First-principles data

Formula, Space group, Case, Method, Remark, Result
CsFe2As2, I4/mmm, "(101)-oriented surface, t_film = 10.8 Å", r²SCAN, -, DOS near EF (about ±0.2 eV) 0.407 states/eV per atom; spin polarization near the Fermi level -0.79 %; maximum site-projected spin moment 2.470 Bohr magnetons
ordered Zn2Ge0.5Si0.5O4, I-4, "neutral vacancy on the O sublattice (VO) (next to 1 Si), supercell of 42 atoms", PBE, -, maximum change in position of a host atom 0.335 Å
In3Se2S, Cm, "two-dimensional structure, number of layers: 1", vdW-DF-cx, doubtful: it includes the strain energy of another functional's geometry, formation energy per atom -0.44 eV atom⁻¹
ordered In0.25Ga0.75P0.5As0.5, Cm, "(010)-oriented surface, t_film = 4.0 Å", PBEsol, -, CBM depth below vacuum 3.72 eV